Simulation summary

At the DFT (r2SCAN) level, BaMg2(AsO4)2 in R-3 shows a static dielectric constant of 10.2.
According to DFT (r2SCAN), Na10Be4Si4O17 in P-43m has a static dielectric constant of 7.6.
According to r²SCAN and r²SCAN+rVV10, HfGeSe3 in Pnma has a static dielectric constant of 17.5.
At the r²SCAN and r²SCAN+rVV10 level, C16H14K2N6O5 in C2 shows a static dielectric constant of 3.8.
At the DFT (r2SCAN) level, CsKNa2Li12Si4O16 in I4/m shows a static dielectric constant of 9.7.
According to r²SCAN+U and HSE06, InGaCr2O6 in R3 has a static dielectric constant of 11.8.
At the DFT (r2SCAN) level, Ca5Si2N6 in C2/c shows a static dielectric constant of 21.3.
According to DFT (r2SCAN), CaZrTeO6 in P-31c has a static dielectric constant of 12.1.